First-principles data

compound  symmetry  system  method  remark  formation energy [eV]
hexagonal InCu2Mg  P6_3/mmc  neutral magnesium on the copper site, 32-atom supercell, referenced to the pure elements  OFR2  doubtful: it includes the strain energy of another functional's geometry  0.36
tetragonal Ni2PdPtSi2  P4mm  neutral silicon on the platinum site, 24-atom supercell, referenced to the pure elements  DFT (PBEsol)  -  2.44
orthorhombic Nb5B2As  Fmmm  neutral boron on the arsenic site, 32-atom supercell, referenced to the pure elements  PET-OMAD-S (machine-learned potential)  -  1.24
hexagonal AlZr4C3  P6_3/mmc  neutral carbon vacancy defect (site 1 of 2), 48-atom supercell, referenced to the pure elements  r2SCAN meta-GGA  -  2.02
triclinic GaIn2PAs2  P1  neutral gallium on the indium site (site 2 of 3), 36-atom supercell, referenced to the pure elements  HSE06 hybrid DFT  doubtful: it includes the strain energy of another functional's geometry  -0.11
CaZn3F8  Cm  neutral F vacancy (site 4 of 8), 36-atom cell, from the pure elements  r2SCAN meta-GGA  -  6.01
Ba3Mg2In7  C2/m  neutral In vacancy (6-fold site), 36-atom cell, from the pure elements  vdW-DF  doubtful: it includes the strain energy of another functional's geometry  0.67
orthorhombic Hf2BN  Cmcm  neutral hafnium vacancy defect (5-fold site), 32-atom supercell, referenced to the pure elements  DFT-LDA  doubtful: it includes the strain energy of another functional's geometry  3.45
trigonal CdPb2Se2Te  P-3m1  neutral hydrogen at an interstitial site, 24-atom supercell, referenced to the pure elements  DFT-LDA  doubtful: it includes the strain energy of another functional's geometry  0.82
Ga2Al3As4Sb  Imm2  neutral H interstitial, 30-atom cell, from the pure elements  DFT (PBEsol)  -  1.60
tetragonal Zn4CdSSe4  I-4m2  neutral zinc vacancy defect (next to 4 Se), 30-atom supercell, referenced to the pure elements  DFT (PBEsol)  -  3.30
In4ClI3  Cmmm  neutral I-on-Cl antisite, 32-atom cell, from the pure elements  r2SCAN meta-GGA  doubtful: the cell's symmetry or starting geometry may have kept it from a lower structure  0.47